Simulation summary

When ilmenite-type magnesium metasilicate (-4.5% uniaxial deformation along [1-100], cell otherwise fixed) is calculated with HSE06, the mean electron mass is 0.41 electron masses. We ran r2SCAN on CsGaTe2 (Ama2, no. 40) ([100]–[001] shear strain: +1.5%) and found that its mean electron mass is 0.76 electron masses. We ran rVV10 on CH4N2Se (P21212, no. 18) (3 GPa) and found that its mean electron mass is 1.16 electron masses. When C4H9N (P21/c, no. 14) is calculated with r2SCAN+rVV10, the mean electron mass is 1.21 electron masses. When C12H30I4N2 (C2/m, no. 12) is calculated with r2SCAN+D3(BJ)-ATM (remark: doubtful), the mean electron mass is 2.57 electron masses. When NiAs-type BaO (P63/mmc) (on the lattice of RaO) is calculated with r2SCAN, the mean electron mass is 0.62 electron masses. As measured, unstrained BaO (phase not stated) has an electron mass of 0.86 m_e (500 to 700 K, polaron, Hall mobility). We ran r2SCAN+rVV10+SOC on C5RuSe5 (C2/c, no. 15) and found that its mean electron mass is 2.93 electron masses. We ran PBEsol on CdMnTe2 (Cm, no. 8) (+2% equibiaxial strain in (001), other strain components zero) (remark: doubtful) and found that its mean electron mass is 1.23 electron masses. When C9H5N (P-1, no. 2) (1.5 GPa) is calculated with LDA (remark: doubtful), the mean electron mass is 2.44 electron masses. We ran WC on SrCaS2O8 (R-3, no. 148) (uniaxial strain ∥ [0001]: +0.8%) and found that its mean electron mass is 0.50 electron masses. When Sc6S2OSe6 (Imm2, no. 44) is calculated with HLE16, the mean electron mass is 4.03 electron masses. We ran rVV10 on C6H6Br2N2O (P-1, no. 2) (remark: doubtful) and found that its mean electron mass is 3.60 electron masses. We ran HISS on C10H6Ga2F4N4 (C2/m) (+1.5% uniaxial strain along [001]) and found that its mean electron mass is 2.82 electron masses. When GeNH6F (R3m) is calculated with r2SCAN+D3(BJ), the mean electron mass is 0.59 electron masses. We ran AK13 on Rb2ZnSnTe4 (I-42m, no. 121) and found that its mean electron mass is 0.44 electron masses. We ran rVV10 on C5H12Cl2N2Pd (P212121) (at 3 GPa) (remark: doubtful) and found that its mean electron mass is 6.34 electron masses.